First-principles data

- GeMoS₃ [P2₁/m]: DFT (PBEsol) crystal density 4.881 g/cm3, mean nearest-neighbour distance 2.393 angstrom, lattice parameter a 6.371 angstrom, b 3.293 angstrom, length of lattice vector c 8.876 angstrom, angle β between the conventional lattice vectors a and c 104.6 deg
- ZrHfSr₂O₆ [Amm2]: DFT (PBEsol) crystal density 6.449 g/cm3, mean nearest-neighbour distance 2.146 angstrom, lattice parameter a 8.208 angstrom, b 5.801 angstrom, length of lattice vector c 5.851 angstrom, average distance from the Zr site to its 4 nearest neighbors 2.045 angstrom
- AlRu [P-6m2]: DFT (PBEsol) crystal density 7.755 g/cm3, mean nearest-neighbour distance 2.547 angstrom, lattice parameter a 2.855 angstrom, length of lattice vector c 3.885 angstrom, average distance from the Ru site to its 12 nearest neighbors 2.701 angstrom [lab value: AlRu (CsCl type (B2), Pm-3m): density 7.87 g/cm³ (theoretical density)]
- ZnSn₂Te₃ [P-3m1]: DFT (PBE) crystal density 6.381 g/cm3, mean nearest-neighbour distance 3.063 angstrom, lattice parameter a 4.383 angstrom, length of lattice vector c 10.72 angstrom, average distance from the Sn site to its 6 nearest neighbors 3.172 angstrom